{"compound": "hexagonal Y-Fe-In compound Y₂FeIn₃", "space_group": "P6₃/mmc, hexagonal", "method": "DFT-r2SCAN", "log moment slope with log volume": 0.48, "hydrostatic bulk modulus [GPa]": 72.4}
{"compound": "Cu6GaSn", "space_group": "P-6m2", "system": "119Sn Mössbauer spectrum", "method": "DFT-r2SCAN", "isomer shift against CaSnO3 or SnO2 (Sn) [mm/s]": 1.50, "quadrupole splitting (Sn) [mm/s]": 0.05}